Calculated properties

[r2SCAN meta-GGA] Y2AgAu2 (#127): absorption cross section per particle volume (C_abs/V) for a small sphere immersed in water, 400 to 700 nm = 31 μm²/μm³, absorption cross section per particle volume (C_abs/V) for a small sphere immersed in water, 700 to 1350 nm = 6.0 μm²/μm³
[r2SCAN meta-GGA] Sr2MgPd3Ga4 (#115): absorption cross section per particle volume (C_abs/V) for a small sphere immersed in water, 400 to 700 nm = 35 μm²/μm³, absorption cross section per particle volume (C_abs/V) for a small sphere immersed in water, 700 to 1350 nm = 4.0 μm²/μm³